First-principles data

Within r2SCAN+rVV10, cesium lithium zirconium bromide (Cs2LiZrBr6) (space group R-3m) is found to have an atomic volume of 31.9 Å3/atom.

Within DFT (r2SCAN), barium zirconium fluoride (Ba3ZrF10) (space group Cmcm) is found to have an electron effective mass me* along the c direction of 9.0 m_e, an electron effective mass along [010] of 27 m_e and a conduction-band effective mass along a of 42 m_e.

Within hybrid DFT (HSE06), rubidium nickel neptunium sulfide (Rb2Ni2NpS4) (space group C2/m) is found to have a calculated bandgap energy of 0.00 eV.

the Ca-Ir-Cu compound Ca2IrCu2 (space group C2/c) was studied in DFT (r2SCAN), where its ħω_p (intraband, unscreened) equals 3.28 eV, its unscreened plasma energy (minimum over polarisation directions) equals 2.87 eV, its lowest plasmon energy ħω_pl equals 7.76 eV, its plasmonic quality factor −ε1/ε2 at 633 nm equals 0.04, its solar absorptance of an opaque sample equals 44 % and its visible light transmittance of a 10 nm film equals 27 %.

Within r2SCAN+rVV10, francium americium selenide (FrAmSe4) (space group P4/nbm) is found to have a mean Fr Bader volume of 42.9 Å^3, a mean Am Bader volume of 20.7 Å^3 and a mean Se Bader volume of 29.6 Å^3.

Within r2SCAN+U, manganese titanium fluoride (Mn2TiF8) (space group C2/m) is found to have an effective mass of holes at 4° to the c-axis of 14 m_e and a b-axis hole mass mh,b of 49 m_e.

Within hybrid DFT (HSE06), CsKCd2BiSb (space group P3m1) is found to have a calculated bandgap energy of 0.00 eV.

Ca2LaIn9 (space group P4/mmm) was studied in DFT (r2SCAN), where its rigidity modulus equals 26.8 GPa, its Young's modulus equals 67.4 GPa, its Poisson's ratio (μ) equals 0.26, its ρ equals 6.63 g/cc, its incompressibility K equals 46.6 GPa and its universal anisotropy index A^U equals 0.11.

Zn3In2O6 (space group P21/m) was studied in DFT (r2SCAN), where its atomic volume equals 12.5 Å3/atom.

C11H10AuCl4N (space group P-1) was studied in r2SCAN+rVV10, where its mean Bader effective charge QB of N equals -1.35 e, its mean Bader effective charge QB of H equals 0.14 e, its mean Bader effective charge QB of Au equals 0.84 e, its mean Bader effective charge QB of C equals 0.08 e and its mean Bader effective charge QB of Cl equals -0.42 e.

Within r2SCAN+rVV10, cesium strontium copper iodide (CsSrCuI4) (space group P21/m) is found to have an unsigned quadrupole coupling constant (QCC) of Sr of 29.1 MHz, a highest Sr NQR frequency of 4.62 MHz, a copper electric field gradient (Vzz) of 0.53 ×10²¹ V/m², an electric field gradient asymmetry η at the copper nucleus of 0.93, an unsigned quadrupole coupling constant (QCC) of Cu of 2.85 MHz and a highest Cu NQR frequency of 1.62 MHz.

Rb3Mn2I2Cl5 (space group I4/mmm) was studied in r2SCAN+U+rVV10, where its calculated bandgap energy equals 4.17 eV.